First-principles data

compound & symmetry & case & theory & remark & result & observed \\
\hline
Dy2 Na2 O9 P2 & I-42m & - & DFT (r2SCAN) & 4f levels left out & theoretical E_g 4.9 eV & - \\
As1 Os1 Te1 & Fdd2 & - & hybrid DFT (HSE06) & - & theoretical E_g^dir 2.00 eV & - \\
Cr1 Gd2 S4 & I-42d & - & DFT (PBE) & - & calculated density 4.76 g/cc; signed distance to the hull of all other phases (positive above) 97 meV per atom; cohesive energy of the solid 4.97 eV/atom & - \\
CrNiB & Cmcm & no spin & DFT (r2SCAN) & - & bulk modulus B_0 277 GPa & - \\
F3 Hg3 O2 Tl1 & C2/c & - & r2SCAN+rVV10 & - & theoretical E_g^dir 1.98 eV & - \\
C2 Cl2 Gd9 O6 & R-3m & - & DFT (PBE) & - & formation enthalpy -2.2 eV/atom & - \\
B1 Rh3 Sc1 & Pm & - & DFT (r2SCAN) & - & formation enthalpy -0.7 eV/atom & - \\
Cr3 Ga1 N1 & P-4m2 & - & DFT (r2SCAN) & - & shear elastic modulus 68 GPa; E 173 GPa & - \\
In5 Rb1 S8 & C2/m & - & r2SCAN+rVV10 & - & calculated density 4.60 g/cc; signed distance to the hull of all other phases (positive above) -4 meV per atom; cohesive energy of the solid 3.67 eV/atom & - \\
MnFe2P6 & P2/m & - & DFT (PBE) & - & maximum magnetic moment on an individual atom 1.06 Bohr magnetons; μ_0M_s 0.10 T; magnitude of the spin polarization at the Fermi level 99 %; energy gain of the FM state over the most stable alternative spin configuration 1 meV per magnetic atom & - \\
Bi2CdMnO6 & R3 & - & r2SCAN+rVV10 & - & cell volume per atom 13 Å^3/atom & - \\
t-lithium iron dioxide & Pna2₁ & - & DFT (r2SCAN) & - & maximum magnetic moment on an individual atom 3.54 Bohr magnetons; μ_0M_s 0.00 T; energy gain of the FM state over the most stable alternative spin configuration -374.4 meV per magnetic atom & LiFeO2 (tetragonal, I41/amd): ordered moment = 4.5 μB (for Fe, 77 K) \\